Calculated properties

| formula | symmetry | case | theory | ¹⁷O isotropic hyperfine coupling constant [MHz] | b(¹⁷O) in A∥ = a + 2b [MHz] | quadrupolar coupling constant χ of oxygen-17 [MHz] | spin density integrated over the atom's Voronoi cell [electrons] |
|---|---|---|---|---|---|---|---|
| alpha-quartz SiO<sub>2</sub> | #154 | B<sub>Si</sub>-P<sub>Si</sub> pair, charge +1, spin 1/2, about C1 symmetry, nucleus: O with 2 Si at 1.61 to 1.62 Å, 4.47 Å from the atom with the most spin | PBEsol on HSE06 geometries | -3.97 | -5.73 | -4.98 | 0.035 |